Simulation summary

Task: estimate the r2SCAN result for Zr4PSe5 (space group #12).
Answer: real permittivity ε′ at 633 nm 2.2 and dielectric loss factor ε″ at 633 nm wavelength 16

Q: What does r²SCAN+rVV10 give for Zr2SiAsSe2 (space group #115)?
A: The real permittivity ε′ at 633 nm is 7.8 and the dielectric loss factor ε″ at 633 nm wavelength is 13.

Task: estimate the r2SCAN result for lanthanum cobalt silicide (La2Co3Si) (space group #166).
Answer: real permittivity ε′ at 633 nm 2.3 and dielectric loss factor ε″ at 633 nm wavelength 27

Task: estimate the r2SCAN result for palladium copper telluride (Pd4CuTe) (space group #63).
Answer: real permittivity ε′ at 633 nm -7.0 and dielectric loss factor ε″ at 633 nm wavelength 21

Q: What does r2SCAN give for Ti5Fe4Co (space group P4/mmm)?
A: The real permittivity ε′ at 633 nm is 16 and the dielectric loss factor ε″ at 633 nm wavelength is 29.

Task: estimate the r2SCAN result for MgTaNi2 (space group P4/mmm).
Answer: real permittivity ε′ at 633 nm -6.2 and dielectric loss factor ε″ at 633 nm wavelength 15

Q: What does r²SCAN+U give for SrV2SbO8 (space group #12)?
A: The real permittivity ε′ at 633 nm is 3.9 and the dielectric loss factor ε″ at 633 nm wavelength is 0.33.

Task: estimate the r2SCAN result for the Rb-Au compound Rb3Au7 (space group #65).
Answer: real permittivity ε′ at 633 nm 3.8 and dielectric loss factor ε″ at 633 nm wavelength 7.5